{"formula": "monoclinic HfO2", "sg": "P21/c", "case": "N on O's site next to Ta on Hf's site, on the O site with 3 Hf neighbours at a mean 2.08 Å, net spin 1 μB at charge +3 and 0 μB at charge +2, in a metastable form at charge +3", "xc": "r2SCAN", "remark": "one charge is never the lowest (negative U); the pair isn't bound at some charges; such energies were too low in their lab check", "vertical emission energy for radiative capture of an electron by the defect in charge state +3 [eV]": 2.77}
{"formula": "4H-SiC", "sg": "P6_3mc", "case": "V_Si–O_i, on the hexagonal site of Si, net spin 0 μB at charge 0 and 1 μB at charge -1", "xc": "HISS", "remark": "the same atoms are lower as another defect; the spin is unsure; may be a broken-symmetry spin state; such values missed their lab check", "vertical emission energy for radiative capture of an electron by the defect in charge state 0 [eV]": 0.69, "E_abs for electron photoemission to the conduction band from q = -1 (vertical) [eV]": 1.89, "vertical emission energy for radiative capture of a hole by the defect in charge state -1 [eV]": 1.79, "vertical valence-band-to-defect transition energy, initial charge 0 [eV]": 2.99}
{"formula": "α-Al2O3", "case": "C_Al defect, net spin 2 μB at charge +3 and 1 μB at charge +2", "xc": "r2SCAN", "remark": "one charge would lose its carrier to a band; such energies were too low in their lab check", "vertical emission energy for radiative capture of an electron by the defect in charge state +3 [eV]": 6.71, "vertical valence-band-to-defect transition energy, initial charge +3 [eV]": 0.44}
{"formula": "bixbyite In2O3", "sg": "Ia-3", "case": "Mg on In's site, on the In site with 6 O neighbours at a mean 2.19 Å, net spin 2 μB at charge +1 and 1 μB at charge 0", "xc": "DD-r²SCAN", "remark": "the same atoms are lower as another defect; such values missed their lab check", "vertical emission energy for radiative capture of an electron by the defect in charge state +1 [eV]": 1.25}
{"formula": "monoclinic ZrO2", "sg": "P2_1/c", "case": "Sr_Zr defect, net spin 2 μB at charge +2 and 1 μB at charge +1, in a metastable form at charge +1", "xc": "DD-r²SCAN", "remark": "the same atoms are lower as another defect; such values missed their lab check", "vertical emission energy for radiative capture of an electron by the defect in charge state +2 [eV]": 3.79}
{"formula": "rutile TiO2", "sg": "P4_2/mnm", "case": "Mn_Ti defect, net spin 4 μB at charge -1 and 5 μB at charge -2", "xc": "r2SCAN", "remark": "depends on the cell's size; the host also self-traps holes; such energies were too low in their lab check", "vertical emission energy for radiative capture of a hole by the defect in charge state -2 [eV]": 0.97}
{"formula": "HfZrO4", "sg": "Pc", "case": "C on O's site next to interstitial H, on the O site with 2 Hf + 2 Zr neighbours at a mean 2.19 Å, net spin 1 μB at charge 0 and 0 μB at charge -1, in a metastable form at charge 0", "xc": "r2SCAN", "remark": "one charge is never the lowest (negative U); the host also self-traps holes; such energies were too low in their lab check", "vertical emission energy for radiative capture of a hole by the defect in charge state -1 [eV]": 0.84, "vertical valence-band-to-defect transition energy, initial charge 0 [eV]": 2.81}
{"formula": "InGaZnO4", "sg": "P2/m", "case": "Al_Ga–O_i, with its cations ordered, net spin 1 μB at charge +1 and 0 μB at charge 0", "xc": "r2SCAN", "remark": "one charge would lose its carrier to a band; such energies were too low in their lab check", "vertical emission energy for radiative capture of an electron by the defect in charge state +1 [eV]": 0.82, "vertical valence-band-to-defect transition energy, initial charge +1 [eV]": 0.97}
{"formula": "A-type La2O3", "case": "Ge_La defect, net spin 1 μB at charge 0 and 0 μB at charge -1, in a metastable form at charge -1", "xc": "r2SCAN", "remark": "one charge is never the lowest (negative U); such energies were too low in their lab check", "vertical emission energy for radiative capture of an electron by the defect in charge state 0 [eV]": 0.44, "E_abs for electron photoemission to the conduction band from q = -1 (vertical) [eV]": 3.58}
{"formula": "β-Si3N4", "sg": "P63/m", "case": "Ge on Si's site next to Ge on Si's site, net spin 1 μB at charge -1 and 0 μB at charge -2, in a metastable form at charge -1", "xc": "HISS", "remark": "it has rearranged away from the named sites; one charge is never the lowest (negative U); such values missed their lab check", "vertical emission energy for radiative capture of an electron by the defect in charge state -1 [eV]": 1.12, "E_abs for electron photoemission to the conduction band from q = -2 (vertical) [eV]": 4.09, "vertical emission energy for radiative capture of a hole by the defect in charge state -2 [eV]": 2.53, "vertical valence-band-to-defect transition energy, initial charge -1 [eV]": 5.51}
{"formula": "cubic diamond (C)", "case": "Zn_C defect, net spin 2 μB at charge 0 and 1 μB at charge -1", "xc": "HISS", "remark": "the spin is unsure; such values missed their lab check", "vertical emission energy for radiative capture of an electron by the defect in charge state 0 [eV]": 3.63, "E_abs for electron photoemission to the conduction band from q = -1 (vertical) [eV]": 4.00, "vertical emission energy for radiative capture of a hole by the defect in charge state -1 [eV]": 2.02, "vertical valence-band-to-defect transition energy, initial charge 0 [eV]": 2.39}
{"formula": "cubic Y2O3", "case": "Al_Y defect, on the Y site with 6 O neighbours at a mean 2.28 Å, net spin 0 μB at charge 0 and 1 μB at charge -1", "xc": "HSE06", "remark": "the host also self-traps holes; such energies were too low in their lab check", "vertical emission energy for radiative capture of a hole by the defect in charge state -1 [eV]": 4.02}